Calculated properties

With PBE0@PBE, we obtain for the (001) surface plane of AlTaO4 (aluminum orthotantalate) [C2/m] (6.2 Å thick film) an IP of 8.50 eV. With LDA, we obtain for Zn2Cs2B2As3PO16 [P1] a ΔH_f of -2.10 eV/atom. Calculations on the (11-20) surface plane of In3AsSb2 [P-3m1] (6.2 Å thick film) with PBEsol+D3(BJ) yield an E_vac − E_F of 4.22 eV. With PBEsol, we obtain for a film with its surfaces parallel to the (001) planes of strontium vanadium oxide Sr2VO4 (approx. thickness 13 Å, Ba instead of the outermost Sr) an average distance from each atom to its closest neighbor of 2.112 Å, a vertical distance between the top and bottom atoms of 10.27 Å and a distance from a substituent to the closest unsubstituted atom of the slab of 2.671 Å. Calculations on the (100) surface plane of Sr2Pt2Cd intermetallic [Immm] (4.5 Å thick film) with PBEsol yield a density of electronic states g(E) within roughly 0.2 eV on either side of the Fermi level of 0.388 states/eV per atom. With MACE-MPA-0 (machine-learned potential), we obtain for Sn substituting for Ti in ZrTiN2 [R-3m] (1 in 7) an energy of substitution of 5.90 eV. With WC, we obtain for a (111) film of Pt3Zn (about 9 Å thick) a density of electronic states g(E) within roughly 0.2 eV on either side of the Fermi level of 0.951 states/eV per atom. Calculations on antimony on the tellurium site in a sheet of MoTe2 (molybdenum(IV) telluride) (4.17% Sb doping) with PW91 (remark: doubtful) yield an E_vac − E_F of 4.91 eV. With vdW-DF-C09, we obtain for the (10-10) surface plane of hcp iridium (11.8 Å thick film) a density of electronic states g(E) within roughly 0.2 eV on either side of the Fermi level of 1.367 states/eV per atom. Measurements on RbF (Fm-3m) find a band gap of 10.3 eV (rock salt, mostly low-temperature values). Calculations on rock-salt rubidium fluoride [Fm-3m] with HSEsol yield a theoretical energy gap of 7.58 eV. Calculations on the (100) surface of K5Cl3Br2 [C2/m] (19.9 Å film) with r2SCAN yield a surface energy of 0.36 J m-2. Calculations on an ultrathin sheet of ordered Sb2Se1.5Te1.5 [Pm] (1-layer) with PBE yield a directionally averaged hole effective mass (harmonic mean) of 0.643 m0. With LDA, we obtain for the (100) surface plane of hafnium titanium nitride HfTiN [Pmn21] (4.7 Å thick film) (remark: doubtful: it includes the strain energy of another functional's geometry) a surface energy of 2.95 J m-2. With PBEsol, we obtain for Pd3Ru intermetallic [Imm2] a density of electronic states g(E) within roughly 0.4 eV on either side of the Fermi level of 1.513 states/eV per atom, a Drude plasma energy ħω_p averaged over directions of 4.368 eV, a (ρλ)_avg over directions of 7.980 10⁻¹⁶ Ω m² and an alloy formation energy referenced to the P63/mmc phases of ruthenium and palladium of 141.0 meV atom⁻¹. With PBE, we obtain for antimony on the zirconium site in ordered Ba0.5Sr0.5Hf0.5Zr0.5O3 [I-4] (1 of 4 replaced) an a of 5.876 Å, a lattice parameter c of 8.431 Å, a mean distance between the dopant and its 6 nearest neighbours of 2.148 Å and a per-atom volume change ΔV/V_0 of 0.458 %. As measured, bulk CdSe (sphalerite, F-43m) has a band gap of 1.7 eV (300 K, direct). With HSE06@PBE, we obtain for the (110) surface plane of zinc-blende cadmium(II) selenide (6.6 Å thick film) a theoretical direct band gap of 2.203 eV.